{"formula": "BaIrIn4", "sg": "Pmma", "case": "Hg substituting for In (next to 2 Ir), 1 in 16", "xc": "DFT-PBEsol", "substitutional energy [eV]": 0.4}
{"formula": "Sn₂Ge₅Si", "sg": "#156", "xc": "TPSS", "theoretical highest occupied to lowest unoccupied eigenvalue gap [eV]": 0.000}
{"formula": "MoSn₅", "sg": "#140", "case": "(100) slab, 7.1 Å thick film", "xc": "HSEsol", "remark": "doubtful", "N(E) within ~0.2 eV of EF [states/eV per atom]": 0.387}
{"formula": "K₃NaH₄S₄", "sg": "#1", "xc": "PET-OMAD-S (machine-learned potential)", "V/N [Å³ per atom]": 28}
{"formula": "ZnCu₂Al₂Te₆", "sg": "#1", "xc": "DFT-r2SCAN", "ΔHf [eV/atom]": -0.3}
{"formula": "Al₄SeS₅", "sg": "#8", "xc": "HSE06+D3(BJ)", "ΔHf [eV/atom]": -1.3}
{"formula": "Zr₃Ni₄Si₄", "sg": "#71", "xc": "DFT-r2SCAN", "V/N [Å³ per atom]": 14}
{"formula": "Ca2MnI6", "case": "sheet", "xc": "vdW-DF-C09", "E_vac − E_VBM [eV]": 6.1}